Simulation summary

r2SCAN+rVV10 gives glassy Si₂₀Mg₇.₃P₇.₃O₆₅.₅ (remark: a learned potential made the glass) a mean Born charge (Mg) of 2.06 e, a mean Born charge (O) of -1.60 e, a mean Born charge (P) of 3.44 e and a mean Born charge (Si) of 3.22 e.
r2SCAN+rVV10 predicts that amorphous Al63Hf37 oxide (remark: a learned potential made the glass) has a density of 6.010 g/cm³, a Young's modulus of 161.721 GPa, a mean coordination of the cations of 5.294, a mean bond length of 1.944 Å and a formation energy of -3.424 eV/atom.